When CCCHO adsorbed on Mo(321) is calculated with rev-vdW-DF2 (remark: this method missed its lab check), the formation energy (against CH4(g), H2O(g) and H2(g)) is 1.90 eV.
When Al(CH3CH(CH2)CH3)(iPr-amd) adsorbed on Al/Co-terminated CoAl(110) (iPr-amd: N,N'-diisopropylacetamidinate) is calculated with optB88-vdW//rev-vdW-DF2 (remark: the same calculation in rev-vdW-DF2 missed its lab check), the formation energy (against Al(s), CH4(g), NH3(g) and H2(g)) is 5.58 eV.
When a-InGaZnO4 with interstitial O (peroxo site, q = 0 geometry: d(O–Ga) = 1.91 Å, d(O–In) = 2.13 Å, d(O′–In) = 2.19 and 2.33 Å, EF = EC, vs. ½O2) is calculated with DD-PBE0 (remark: a learned potential made the glass; not checked against measurements, and a related check on crystals missed; one site in one model), the formation energy (charge 0) is 0.91 eV.
When BO adsorbed on Al/Rh-terminated RhAl(110) is calculated with optB88-vdW//rev-vdW-DF2 (remark: the same calculation in rev-vdW-DF2 missed its lab check), the formation energy (against BH3(g), H2O(g) and H2(g)) is -2.10 eV.